First-principles data

CdSnGe₂O₆ in C2/c, #15, (001) face, 5.3 Å film by LDA => calculated min. direct gap 2.209 eV
LiSrP in Pnma, #62 by PET-OMAD-S (machine-learned potential) => atomic volume 21 A^3/atom
InGa₆P₄As₃ in Cm, #8, neutral vacancy on the As sublattice (V_As) (site 3 of 3), 42-atom cell by HSE06 (remark: doubtful) => calculated largest eigenvalue gap in the neighborhood of the Fermi level 0.472 eV, total spin moment per cell 1 Bohr magnetons, largest local magnetic moment (spin contribution) 0.128 Bohr magnetons
Cs₂NiH₄ in I4/mmm, #139, (100) face, 9.1 Å film by HSE06 => electron affinity χ 1.5 eV